Calculated properties

Formula, Case, Theory, Remark, Result
4H-silicon carbide, "vanadium atom occupying a Si lattice site neighboring a P atom occupying a C lattice site, 4H polytype, charge 0, spin 1, on the quasi-cubic site of C and the quasi-cubic site of Si, about C3v symmetry, nucleus: Si with 4 C at 1.84 to 1.90 Å, 3.17 Å from the atom with the most spin, mean of 6 alike", hybrid DFT (HSE06), the isotropic part lacks core polarization, eigenvalue of A(²⁹Si) closest to zero -5.44 MHz; median-magnitude eigenvalue of A(²⁹Si) -5.94 MHz; largest-magnitude principal value of the ²⁹Si hyperfine tensor -7.43 MHz
amorphous SiO2 grafted with 4.1 Si-CH3 per nm², "one impact of a neutral 25 eV H atom, incident along the normal, aimed at a point 0.1 Å from the highest Si atom, on a line that passes 1.28 Å from H 1.7 Å above the top and 1.40 Å from C 0.8 Å above the top, slab at 0 K, at the moment of the greatest force on the projectile", RPBE on r2SCAN geometries, "not checked against measurements; the pseudopotentials make the closest collision's repulsion too low; one trajectory, not a mean; a learned potential made the glass", potential energy V (zero for the slab at rest with the projectile far away) 23.65 eV